compound; case; functional; remark; result
P21/c HfO2 with 3.12% of the cations replaced by Ba, charge-balanced by O vacancies at 1.56% site concentration; clamped to the polar phase's (111) plane at -2% biaxial strain, in its own lowest orientation, one quasi-random Hf31BaO63 cell; r2SCAN+rVV10; the monoclinic phase is strongly distorted; "effective number of nearest neighbors of Ba 6.2; average length of bonds to Ba 2.557 angstrom; effective number of nearest neighbors of Hf 6.3; average length of bonds to Hf 2.107 angstrom; effective number of nearest neighbors of O 3.2; average length of bonds to O 2.111 angstrom"
polar orthorhombic (Pca21) ZrO2 with Ba on 6.25% of the cation sites and compensating vacancies on 3.12% of the O sites; (001) film at +2% biaxial strain, one quasi-random Zr30Ba2O62 cell; r2SCAN+rVV10; -; "effective number of nearest neighbors of Ba 6.9; average length of bonds to Ba 2.633 angstrom; effective number of nearest neighbors of Zr 6.3; average length of bonds to Zr 2.146 angstrom; effective number of nearest neighbors of O 3.1; average length of bonds to O 2.148 angstrom"
tetragonal (P42/nmc) ZrO2 with Ba on 6.25% of the cation sites and compensating vacancies on 3.12% of the O sites; stress-free, one quasi-random Zr30Ba2O62 cell; r2SCAN+rVV10; the tetragonal cell is distorted, and is tetragonal only on average; "effective number of nearest neighbors of Ba 8.2; average length of bonds to Ba 2.648 angstrom; effective number of nearest neighbors of Zr 6.6; average length of bonds to Zr 2.148 angstrom; effective number of nearest neighbors of O 3.3; average length of bonds to O 2.153 angstrom"
Ba-doped antipolar orthorhombic Pbca Hf0.5Zr0.5O2 with 3.12% Ba on the cation sites and 1.56% charge-compensating O vacancies on the O sites; stress-free, one quasi-random Zr16Hf15BaO63 cell; r2SCAN+rVV10; -; "effective number of nearest neighbors of Ba 7.2; average length of bonds to Ba 2.617 angstrom; effective number of nearest neighbors of Hf 6.7; average length of bonds to Hf 2.129 angstrom; effective number of nearest neighbors of Zr 6.7; average length of bonds to Zr 2.146 angstrom"
a (110) superlattice of rock-salt SrO and BaO; 2 and 1 cation planes in turn, stress-free, space group Immm; r2SCAN+rVV10; not checked against measurements; "effective number of neighbours coordinating barium 6; max. Ba displacement from ideal site 0.00 angstrom; max. O displacement from ideal site 0.13 angstrom"
perovskite BaTiO3 with 2 La for Ba and 1 Ba vacancy in 8 formula units; lowest arrangement found, stress-free, space group Cm; r2SCAN+rVV10; not checked against measurements; "effective number of neighbours coordinating barium 11.9; max. Ba displacement from ideal site 0.07 angstrom; mean Ti–X distance (X = bonded atom) 1.959 angstrom; shortest Ti bond length 1.851 angstrom; effective number of neighbours coordinating titanium 5.6; max. Ti displacement from ideal site 0.16 angstrom"